| Crystal | Space group | Case | Theory | Remark | Result |
|---|---|---|---|---|---|
| Ba3In4O9 | R-3 | - | DFT (PBEsol) | - | lowest ω_opt(Γ) (< 0 if imaginary) -107.4 cm-1; average electronic part of the relative permittivity 4.830; static refractive index n(0) averaged over directions 2.198; birefringence (ne − no) 0.047 |
| Ni6SiGa | P4/mmm | - | r2SCAN meta-GGA | doubtful: the average over energy may be far from the value at the Fermi level itself, and can even change the other way | D(E) averaged from about 0.2 eV below to about 0.2 eV above EF 0.570 states/eV per atom |
| ordered Al0.25In0.75Se | Pm-3m | - | DFT (PBEsol) | - | cell volume per atom 23.5 Å3/atom |
| NbMoSeTe3 | P3m1 | +3% biaxial strain in the (0001) plane | PBEsol+SOC | - | magnetization M 0.01 μ_B/atom |